Calculated properties

r2SCAN on HSE06 geometries gives a vacancy on the Si sublattice next to a C antisite on the Si site in 4H-silicon carbide (#186) (4H polytype, charge -2, spin 1, on the hexagonal site of Si and the quasi-cubic site of Si, about C1 symmetry, nucleus: C with 3 Si at 1.82 to 1.83 Å, 3.42 Å from the atom with the most spin) (remark: in a test radical the isotropic part was over 25% off the all-electron value) an isotropic ¹³C hyperfine coupling a of 71.5 MHz and an axial ¹³C hyperfine coupling b (A∥ = a + 2b) of 25.3 MHz.